Calculated properties

compound & symmetry & system & theory & remark & mean electron mass [m_e] \\
\hline
C5H12Cl2N4OZn & P-1 & at 1.5 GPa & optB88-vdW+U & doubtful & 3.05 \\